Crystal; System; Functional; Remark; Energy of the transition state less that on the clean surface, both relative to the gas [eV]
reaction Ir(MeCp)(chd)* + O* → Ir(cyclo[CH2CHCHCHCHCH])(MeCp)* + OH* on Ir(111) precovered with 5.0 O per nm²; 1.61 nm² cell, chd: 1,3-cyclohexadiene; rev-vdW-DF2; "this method missed its lab check on clean surfaces' barriers; the clean surface's cell may differ in width"; -0.03
the reaction Rh(acac)3* → Rh(CH3C(O)CHC(CH2)O)(acac)2* + H* on Rh(111) precovered with 7.6 H per nm²; 1.57 nm² cell, acac: acetylacetonate; RPBE//rev-vdW-DF2; -; 0.58
reaction MoH2Cp2* → MoHCp2* + H* on Mo(110) precovered with 11.4 O per nm²; supercell area of 1.75 nm²; RPBE//rev-vdW-DF2; "the layer has a lower arrangement that the search missed; the barrier may be far too high, as the path may not begin at the reactant's lowest pose; the layer rearranges into a higher form than its reference, and a lower one may exist; a lower path, on which other bonds change too, may exist; it binds differently on the clean surface"; 4.82
reaction H2* → 2 H* on Ru(0001) precovered with 1.3 cymene per nm²; 1.59 nm² cell, cymene: p-cymene; RPBE//rev-vdW-DF2; "the clean surface's cell may differ in width; the top lies below the separated reactants or products"; 0.04
reaction Al(Me-amd)* → Al* + Me-amd* on Al-terminated θ-CuAl2(001) precovered with 8.2 N per nm²; 1.46 nm² cell, Me-amd: N,N'-dimethylacetamidinate; rev-vdW-DF2; "this method missed its lab check on clean surfaces' barriers; the saddle has no imaginary mode on a rigid slab; the surface itself rearranges; the search may have missed a lower arrangement of the layer; may include a further rebuilding of the surface; the barrier may be too low, as DFT didn't follow the whole path; DFT didn't follow the whole path; it binds differently on the clean surface"; 0.60